Simulation summary

Q: What does SCAN+rVV10 give for GeSiC₃ (R-3m)?
A: The theoretical minimum direct band gap is 0.863 eV.

Task: estimate the PBEsol0 result for NaCaTeI (R3m).
Answer: theoretical minimum direct band gap 3.974 eV

Q: What does PBEsol give for AgK₄RbO₂Te (P4/mmm)?
A: The B0 is 24 GPa.

Q: What does v2-sregTM give for CaSrSeTe (R3m)?
A: The theoretical minimum direct band gap is 2.584 eV.